DFT results

Task: estimate the r2SCAN on r2SCAN+rVV10 geometries result for a surface F atom (bonded to 2 Hf; 0.3 Å below the adsorbate-free surface's top heavy atom; one of 2 alike) beside intact adsorbed MgCp2 on fluorinated monoclinic HfO2(-111) with a surface F density of 18.3 × 10¹⁴ cm⁻² (adsorption density 0.76 nm⁻²) (remark: the surface is metastable, as it has a lower form; partly dissociated, with a bond stretched by over 18%; a bond of the surface opens).
Answer: Bader atomic charge q(F) in the electronic ground state -0.70 e, Bader charge of F with the core hole (hole charge included) 0.00 e and range of initial-state F 1s core-level shifts among like atoms (max − min) 0.20 eV

Q: What does r2SCAN on r2SCAN+rVV10 geometries give for an F atom (bonded to Ge of the surface; accepting an H bond from F) of reacted F2 (split into HF (with H from the slab, with no bond to the surface) and F (on Ge)) on H-terminated Ge(100)-(2×1) (one H per dimer atom) (adsorption density 0.78 nm⁻²) (remark: other products may be lower)?
A: The Bader atomic charge q(F) in the electronic ground state is -0.74 e, the Bader charge of F with the core hole (hole charge included) is -0.02 e and the ΔN_Bader of the adsorbate (core-hole state minus ground state, overestimates charge transfer) is 0.26.

Q: What does r2SCAN on r2SCAN+rVV10 geometries give for an F atom (in F4W; bonded to W, and to Al of the surface; one of 2 alike) of the adsorbed product of the step WF5* → WF4* + F* (earlier: WF6 dissociates at its bond to F) on clean (0001) face of Al2O3 in the alpha phase (adsorption density 0.73 nm⁻²) (remark: the product may have lower forms)?
A: The Bader atomic charge q(F) in the electronic ground state is -0.78 e, the Bader charge of F with the core hole (hole charge included) is -0.02 e and the ΔN_Bader of the adsorbate (core-hole state minus ground state, overestimates charge transfer) is 0.31.

Q: What does r2SCAN on r2SCAN+rVV10 geometries give for an F atom (in F5W; bonded to W; F-W 1.90 Å; one of 2 alike) of the adsorbed product of the step O-H* + WF6 → O-WF5* + HF on hydroxylated (0001) surface of hexagonal La2O3 with 10.0 OH groups per nm² (adsorption density 0.83 nm⁻²) (remark: one of several forms of this termination; the surface is metastable, as it has a lower form; the product may have lower forms; a little less sure, as it converged slowly)?
A: The Bader charge of F with the core hole (hole charge included) is 0.04 e and the ΔN_Bader of the adsorbate (core-hole state minus ground state, overestimates charge transfer) is 0.33.

Task: estimate the DFT-r2SCAN result for an additional F atom in a-TaC (2.08, 2.34 and 2.40 Å from nearby tantalum atoms, at one cell's lowest-energy site) (remark: a most stable site has a host atom moved to another place, and a lower one may have been missed; a learned potential made the glass).
Answer: AIM charge of F -0.80 e, approximate partial molar volume of fluorine (per atom) -0.4 Å³ and maximum host-atom displacement (Ta atom) 4.83 angstrom

Task: estimate the r2SCAN on r2SCAN+rVV10 geometries result for an F atom (bonded to C, and to Mo of the surface; one of 2 alike) of intact adsorbed CF2 on adsorbate-free Mo (110) facet (adsorption density 0.89 nm⁻²) (remark: at best metastable, as a reacted form is lower).
Answer: Bader atomic charge q(F) in the electronic ground state -0.67 e, Bader charge of F with the core hole (hole charge included) -0.01 e and ΔN_Bader of the adsorbate (core-hole state minus ground state, overestimates charge transfer) 0.66